{"formula": "Cl-terminated Si(001)-(2×1) with rebonded SB steps", "case": "reaction SiH2(g) + Cl* → SiH2Cl* (insertion in a surface bond) at a surface Si atom that is rebonded to a step, 4.73 nm² cell", "xc": "HSE06-D3(BJ)//r2SCAN+rVV10 with a ωB97M-V cluster correction", "remark": "not checked against measurements; a higher saddle may lie on the way; a structure isn't fully relaxed", "TS energy vs. separated reactants [eV]": -0.50}
{"formula": "clean Ru(0001) surface", "case": "reaction Ru(tmm)(CO)3 → Ru(tmm)(CO)2* + CO* (Ru(tmm)(CO)3 = tricarbonyl(trimethylenemethane)ruthenium) at a full inhibitor layer of iodoethane (bound by EtI → C2H4* + I* + ½ H2; 2.5 per nm²), 1.57 nm² cell", "xc": "optB88-vdW//r2SCAN+rVV10", "remark": "not checked against measurements; from a constrained structure, not a true saddle; the inhibitors move aside, over an unknown barrier; the top may be a constrained point on the way into the layer", "apparent activation energy relative to the separated reactants [eV]": 0.48, "transition-state destabilization by the inhibitor (positive if raised), inhibited minus uninhibited surface at their respective best sites [eV]": 3.63}
{"formula": "amorphous Si3N4 surface with 4.3 NH2 nm⁻² and 4.3 NH nm⁻²", "case": "reaction N-H* + Ru(cymene)(chd) → N-Ru(cymene)(chd·H)* (Ru(cymene)(chd) = (1,3-cyclohexadiene)(p-cymene)ruthenium) at a full inhibitor layer of acetic acid (bound by AcOH + NH2* → C2H3O2* + NH3; 4.3 per nm²), less one molecule per cell,, 1.16 nm² cell", "xc": "r2SCAN+rVV10", "remark": "not checked against measurements; a spectator ligand has slipped on or left its metal; an unconfirmed saddle; its edge-sharing tetrahedra may be unusually reactive; one patch of a glass that a learned potential made; the slab has a lower form", "apparent activation energy relative to the separated reactants [eV]": 1.25, "Ea from the adsorbed state [eV]": 2.32, "transition-state destabilization by the inhibitor (positive if raised), inhibited minus uninhibited surface at their respective best sites [eV]": 0.62}
{"formula": "methylated amorphous SiO2 (a model of SiOCH), with 2.8 Si-CH3 and 1.4 OH per nm²", "case": "reaction O-[C3H9Si]* + RuCp2 → O-Ru(C5H5)* + [C3H9Si]C5H5 (RuCp2 = bis(cyclopentadienyl)ruthenium) at a full inhibitor layer of (dimethylamino)trimethylsilane (bound by SiMe3(NMe2) + H* → SiC3H9* + C2H7N; 0.7 per nm²), 1.45 nm² cell", "xc": "r2SCAN+rVV10", "remark": "not checked against measurements; a higher saddle may lie on the way; from a constrained structure, not a true saddle; one patch of a glass that a learned potential made; the slab may have a lower form", "apparent activation energy relative to the separated reactants [eV]": 2.94, "Ea from the adsorbed state [eV]": 3.56}
{"formula": "a-SiOC (9 at.% C, H-free, Si42C10O64 supercell)", "case": "reaction Si-C + H2O → Si-OH + H-C of one molecule with one Si-C bond, at one 2.05 Å bond picked for a low transition state, with the attacked Si bonded to 2 O and 2 C, and the leaving C to 4 Si at angles of 100°, 101° and 113° to the bond", "xc": "r2SCAN+rVV10", "remark": "barely checked against measurements; the glass is a bond-switching model; probably about 0.2 eV too low, to judge by coupled cluster on molecules", "TS energy (relative to the isolated molecule and bare glass) [eV]": 0.30, "Ea (from the molecule's lowest state next to the bond) [eV]": 0.74}
{"formula": "amorphous Ta2O5 with 4.7 OH per 100 Å² of surface", "case": "reaction [C4H9S]* + HfCl4 → Cl* + [C4H9S]HfCl3* at a full inhibitor layer of butanethiol (bound by BuSH + OH* → C4H9S* + H2O; 3.1 per nm²), less one molecule per cell,, 1.27 nm² cell", "xc": "HSE06-D3(BJ)//r2SCAN+rVV10", "remark": "not checked against measurements; an unconfirmed saddle; one patch of a glass that a learned potential made; the slab has a lower form", "apparent activation energy relative to the separated reactants [eV]": -1.20, "Ea from the adsorbed state [eV]": 0.85}
{"formula": "amorphous HfO2 with 6.7 OH per 100 Å² of surface", "case": "reaction Hf(NMe2)4 → HfC8H24N4(H)* (in which the surface's O-H bond parts, with what it took from the surface in brackets; Hf(NMe2)4 = tetrakis(dimethylamido)hafnium) at a full inhibitor layer of benzenethiol (bound by PhSH + OH* → C6H5S* + H2O; 4.2 per nm²), less one molecule per cell,, 1.19 nm² cell", "xc": "optB88-vdW//r2SCAN+rVV10", "remark": "not checked against measurements; an unconfirmed saddle; one patch of a glass that a learned potential made", "apparent activation energy relative to the separated reactants [eV]": -0.97, "Ea from the adsorbed state [eV]": 0.19, "transition-state destabilization by the inhibitor (positive if raised), inhibited minus uninhibited surface at their respective best sites [eV]": 1.31}
{"formula": "hydrogenated amorphous silicon carbon nitride (SiCN:H) with 39 at.% H (model composition Si36N22C28H54)", "case": "reaction Si-C + H2S → Si-SH + H-C of one molecule with one Si-C bond, at one 1.84 Å bond picked as typical, with the attacked Si bonded to 2 N and 2 C, and the leaving C to 2 H and 2 Si at angles of 106°, 113° and 114° to the bond", "xc": "rev-vdW-DF2 on r2SCAN+rVV10 geometries", "remark": "barely checked against measurements; the glass is a bond-switching model; probably about 0.2 eV too low, to judge by coupled cluster on molecules", "TS energy (relative to the isolated molecule and bare glass) [eV]": 1.95, "Ea (from the molecule's lowest state next to the bond) [eV]": 1.23}
{"formula": "clean TiN(100) surface", "case": "reaction Ru(EtCp)(dmpd) → Ru(dmpd)* + EtCp* (Ru(EtCp)(dmpd) = (2,4-dimethylpentadienyl)(ethylcyclopentadienyl)ruthenium) at a full inhibitor layer of butanethiol (bound by BuSH → C4H9S* + ½ H2; 5.6 per nm²), less one molecule per cell,, 1.78 nm² cell", "xc": "r2SCAN+rVV10", "remark": "not checked against measurements; from a constrained structure, not a true saddle; the reference layer relaxed to a lower form", "apparent activation energy relative to the separated reactants [eV]": 6.01, "transition-state destabilization by the inhibitor (positive if raised), inhibited minus uninhibited surface at their respective best sites [eV]": 5.75}
{"formula": "amorphous Al2O3 with 7.2 OH per 100 Å² of surface", "case": "reaction Hf(MeCp)2Me(OMe) → Hf(MeCp)2(OMe)* + Me* (Hf(MeCp)2Me(OMe) = methoxo(methyl)bis(methylcyclopentadienyl)hafnium), 2.22 nm² cell", "xc": "rev-vdW-DF2//r2SCAN+rVV10", "remark": "r2SCAN+rVV10 missed its lab check on barriers; one patch of a glass that a learned potential made; the slab has a lower form", "apparent activation energy relative to the separated reactants [eV]": -0.02}
{"formula": "bare Cu(111)", "case": "reaction [C11H19O2]* + Ru(tmm)(CO)3 → [C11H19O2]Ru(tmm)(CO)2* + CO (Ru(tmm)(CO)3 = tricarbonyl(trimethylenemethane)ruthenium) at a full inhibitor layer of 2,2,6,6-tetramethyl-3,5-heptanedione (enol) (bound by Hthd → C11H19O2* + ½ H2; 1.3 per nm²), 1.48 nm² cell", "xc": "optB88-vdW//r2SCAN+rVV10", "remark": "not checked against measurements; from a constrained structure, not a true saddle", "apparent activation energy relative to the separated reactants [eV]": 1.34, "Ea from the adsorbed state [eV]": 1.63}
{"formula": "clean Mo(110) surface", "case": "reaction MoO2Cl2 → MoO2Cl2* (between the inhibitors) at a full inhibitor layer of 1-hexyne (bound by BuCCH → C6H9* + ½ H2; 5.9 per nm²), less one molecule per cell,, 1.54 nm² cell", "xc": "r2SCAN+rVV10", "remark": "not checked against measurements; the top may be a constrained point on the way into the layer", "apparent activation energy relative to the separated reactants [eV]": -0.10, "Ea from the adsorbed state [eV]": 0.54}
{"formula": "amorphous TiO2 with 4.1 OH per 100 Å² of surface", "case": "reaction O-H* + HfCl4 → O-HfCl3* + HCl at a full inhibitor layer of 3-hexyne (bound by hexyne + H* → C6H11*; 2.7 per nm²), 1.46 nm² cell", "xc": "r2SCAN+rVV10", "remark": "not checked against measurements; a higher saddle may lie on the way; an unconfirmed saddle; one patch of a glass that a learned potential made", "apparent activation energy relative to the separated reactants [eV]": -0.97, "Ea from the adsorbed state [eV]": 0.95, "transition-state destabilization by the inhibitor (positive if raised), inhibited minus uninhibited surface at their respective best sites [eV]": 0.50}
{"formula": "hydroxylated monoclinic ZrO2(-111) facet bearing 4.5 bridging OH groups per square nanometer", "case": "reaction Zr(NMe2)4 → Zr(NMe2)3* + NMe2* (Zr(NMe2)4 = tetrakis(dimethylamido)zirconium) at a full inhibitor layer of (dimethylamino)trimethylsilane (bound by SiMe3(NMe2) + H* → SiC3H9* + C2H7N; 3.0 per nm²), less one molecule per cell,, 1.33 nm² cell", "xc": "rev-vdW-DF2//r2SCAN+rVV10", "remark": "not checked against measurements; from a constrained structure, not a true saddle; other bonds change too", "apparent activation energy relative to the separated reactants [eV]": 0.02, "Ea from the adsorbed state [eV]": 0.75, "transition-state destabilization by the inhibitor (positive if raised), inhibited minus uninhibited surface at their respective best sites [eV]": 1.07}
{"formula": "clean W(110) surface", "case": "reaction [S]* + HfCpCl3 → Cl* + [S]Hf(C5H5)Cl2* (HfCpCl3 = trichloro(cyclopentadienyl)hafnium) at a full inhibitor layer of butanethiol (bound by BuSH → C4H9* + S* + ½ H2; 2.7 per nm²), 1.48 nm² cell", "xc": "r2SCAN+rVV10", "remark": "not checked against measurements; an unconfirmed saddle; the top may be a constrained point on the way into the layer", "apparent activation energy relative to the separated reactants [eV]": 0.14, "Ea from the adsorbed state [eV]": 0.91}